{"compound": "Sn3Cd3SSe5", "space_group": "P3m1", "method": "r²SCAN", "volume [A^3/atom]": 32.1}
{"compound": "SrRh2SiGe", "space_group": "Cm", "method": "MACE-MPA-0 (machine-learned potential)", "formation enthalpy [eV atom⁻¹]": -0.87}
{"compound": "NiVO4", "space_group": "C2/m", "method": "AM05", "net spin moment [μB per atom]": 0.11}
{"compound": "Ag6Pd", "space_group": "R-3", "method": "HSE06", "volume [A^3/atom]": 17.3}
{"compound": "Rb2KRuF6", "space_group": "Fm-3m", "method": "r²SCAN", "a-axis length [Å]": 8.941, "crystallographic density Dx [g cm⁻³]": 3.950, "average nearest-neighbor distance ⟨dNN⟩ [Å]": 2.281}
{"compound": "In5NAs4", "space_group": "I4/mmm", "method": "LDA", "electronic density of states near the Fermi level (within about 0.2 eV) [states/eV per atom]": 0.461}
{"compound": "Ru4Si3Ge", "space_group": "R3", "system": "-1.2% uniaxial strain along [1-100]", "method": "PBEsol+SOC", "remark": "doubtful: the gap is so narrow that the bands may be crossed or inverted", "computed direct band gap [eV]": 0.217}
{"compound": "In5GaAs3Sb3", "space_group": "Pmm2", "method": "mBEEF", "reflectance at 589 nm [%]": 39.49, "RI at 589 nm": 3.904, "RI at 193 nm": 0.932, "imaginary refractive index (193 nm)": 2.197}
{"compound": "SrPdPO6", "space_group": "P312", "method": "r²SCAN", "crystallographic density Dx [g cm⁻³]": 4.767, "average nearest-neighbor distance ⟨dNN⟩ [Å]": 1.821, "a-axis length [Å]": 4.906, "unit-cell edge length c [Å]": 5.364, "mean bond length between the Sr site and its 6 nearest neighbours [Å]": 2.509}
{"compound": "CrAsS4", "space_group": "C2/m", "system": "started as C2/m (form 2)", "method": "rVV10", "computed VBM–CBM gap [eV]": 0.00}
{"compound": "InNi8CuSn2", "space_group": "P3m1", "method": "HSE06", "computed VBM–CBM gap [eV]": 0.00}
{"compound": "NaLaTa2O6", "space_group": "Fm-3m", "method": "SCAN", "volume [A^3/atom]": 12.7}